DFT results

r2SCAN+rVV10 run on polar orthorhombic (Pca21) ZrO2 with Ge on 6.25% of the cation sites, (001) film at -3% biaxial strain, one quasi-random Zr30Ge2O64 cell, single domain, axis 1 the long one and 3 along the polarization as counted from fluorite finished: clamped-ion contribution to the piezoelectric constant e33 = 0.67 C/m2, ion-relaxation contribution to e33 = -1.59 C/m2, clamped-ion elastic constant C33 = 456 GPa
r2SCAN+rVV10 run on Mg-substituted wurtzite BeO (16.7% cation-site substitution), no applied stress, one SQS realization with cell contents Be40Mg8O48, uniformly poled (one domain) finished: clamped-ion contribution to the piezoelectric constant e33 = -0.47 C/m2, ion-relaxation contribution to e33 = 1.48 C/m2, clamped-ion elastic constant C33 = 452 GPa